tetragonal CsAcTa2O7 in P4/mmm, No. 123; DD-r2SCANH with spin-orbit coupling; DD-r²SCANH Eg(min. direct) − Eg(fundamental): 0.12 eV
orthorhombic ZnInAsTe in Pmn2_1, No. 31; DD-r2SCANH with spin-orbit coupling; DD-r²SCANH Eg(min. direct) − Eg(fundamental): 0.00 eV
Na6Sr4TaSbO12 in F222; DD-r2SCANH with spin-orbit coupling; DD-r²SCANH Eg(min. direct) − Eg(fundamental): 0.07 eV
tetragonal CuAl3As2Se2 in P-4m2, No. 115; DD-r2SCANH with spin-orbit coupling; DD-r²SCANH Eg(min. direct) − Eg(fundamental): 0.00 eV
orthorhombic lanthanum scandate in Pnma, No. 62; DD-r2SCANH with spin-orbit coupling; DD-r²SCANH Eg(min. direct) − Eg(fundamental): 0.00 eV
SrZrN2 in R-3m; DD-r2SCANH with spin-orbit coupling; DD-r²SCANH Eg(min. direct) − Eg(fundamental): 0.53 eV
tetragonal LiCu2TaSe4 in P-42m, No. 111; DD-r2SCANH with spin-orbit coupling; DD-r²SCANH Eg(min. direct) − Eg(fundamental): 0.45 eV
monoclinic (NH4)4KMgZn6In2F21 in C2, No. 5; DD-r2SCANH with spin-orbit coupling; DD-r²SCANH Eg(min. direct) − Eg(fundamental): 0.21 eV